{"formula": "WMo2Ge6", "sg": "Fmmm", "case": "(010) surface, 8.2 Å slab", "xc": "r2SCAN+rVV10", "work function Φ [eV]": 4.6}
{"formula": "CoNi2Zn", "sg": "I4/mmm", "case": "(100) surface, 3.5 Å film", "xc": "hybrid DFT (HSE06)", "remark": "doubtful: the cells may be in different spin or electronic states, so their differences needn't come from the stated change", "work function Φ [eV]": 4.3}
{"formula": "Ti3MoIr2", "sg": "Cmmm", "case": "(100) surface, 8.7 Å film", "xc": "SG4", "work function Φ [eV]": 4.5}
{"formula": "LaZr8", "sg": "I4/mmm", "case": "(001) surface, 9.0 Å film", "xc": "DFT (LDA)", "work function Φ [eV]": 3.8}
{"formula": "NbW3Mo", "sg": "Fmm2", "case": "(010) surface, 9.0 Å slab", "xc": "DFT (r2SCAN)", "work function Φ [eV]": 4.7}
{"formula": "Pb8Te", "case": "(001)-oriented slab, about 10 Å thick, with germanium in place of the outermost lead", "xc": "DFT (r2SCAN)", "work function Φ [eV]": 4.6}
{"formula": "AuNi3Sn3", "sg": "Cm", "case": "(010) surface, 6.0 Å slab", "xc": "DFT (r2SCAN)", "work function Φ [eV]": 4.6}
{"formula": "NbV6Mo2", "sg": "C2/m", "case": "(100) surface, 9.1 Å slab", "xc": "DFT (PBEsol)", "work function Φ [eV]": 4.1}
{"formula": "Nb6PtGa", "sg": "I4/mmm", "case": "(100) surface, 7.1 Å slab", "xc": "DFT (r2SCAN)", "work function Φ [eV]": 4.6}
{"formula": "BaPt2Al2", "sg": "P4/nmm", "case": "(100) surface, 4.4 Å slab", "xc": "DFT (PBEsol)", "work function Φ [eV]": 3.2}
{"formula": "TiMoSn", "sg": "I4/mmm", "case": "(110) surface, 6.7 Å slab", "xc": "DFT (PBEsol)", "work function Φ [eV]": 4.5}
{"formula": "TaRhCuGa", "sg": "F-43m", "case": "(110) surface, 4.3 Å film", "xc": "hybrid DFT (HSE06)", "work function Φ [eV]": 4.2}
{"formula": "TiMo11", "sg": "Cmmm", "case": "(010) surface, 19.9 Å film", "xc": "DFT (r2SCAN)", "work function Φ [eV]": 4.6}
{"formula": "PtNiZn3", "sg": "C2/c", "case": "(010) surface, 13.6 Å slab", "xc": "hybrid DFT (HSE06)", "work function Φ [eV]": 3.6}
{"formula": "Ag5Sn", "sg": "C2/m", "case": "(010) surface, 8.8 Å slab", "xc": "DFT (PBEsol)", "remark": "doubtful", "work function Φ [eV]": 4.1}
{"formula": "Ti2NAs", "sg": "R3m", "case": "(11-20) surface, 4.7 Å slab", "xc": "DFT (LDA)", "work function Φ [eV]": 4.2}
{"formula": "V4Rh5", "sg": "I4/mmm", "case": "(100) surface, 8.0 Å slab", "xc": "DFT (LDA)", "work function Φ [eV]": 4.3}
{"formula": "Ca2Pd2Au3", "sg": "C2/m", "case": "(001) surface, 12.8 Å film", "xc": "hybrid DFT (HSE06)", "work function Φ [eV]": 4.3}
{"formula": "ε1-Cu3Ge", "case": "(001) surface, 13.5 Å slab", "xc": "r2SCAN+SOC", "work function Φ [eV]": 4.6, "observed": "Cu3Ge (Pmmn): work function 4.47 eV (epitaxial film on sapphire, average value, Kelvin probe force microscopy)"}
{"formula": "Ag2Cu3", "sg": "I4/mmm", "case": "(101) surface, 8.2 Å film", "xc": "hybrid DFT (HSE06)", "work function Φ [eV]": 4.2}
{"formula": "TaIr2Cu", "sg": "I4/mmm", "case": "(100) surface, 7.9 Å film", "xc": "DFT (PBEsol)", "work function Φ [eV]": 4.8}
{"formula": "FrAgF5", "sg": "C2/m", "case": "(100) surface, 13.3 Å film", "xc": "OFR2", "work function Φ [eV]": 8.2}
{"formula": "NiAu2", "case": "(001)-oriented slab, about 13 Å thick, with palladium in place of the outermost gold", "xc": "DFT (r2SCAN)", "remark": "doubtful", "work function Φ [eV]": 4.6}
{"formula": "CaPd2Sn", "case": "(100)-oriented slab, ~8 Å thick, indexed on the ordered crystal's axes, outermost Sn replaced by Pb", "xc": "vdW-DF3-opt2", "work function Φ [eV]": 3.6}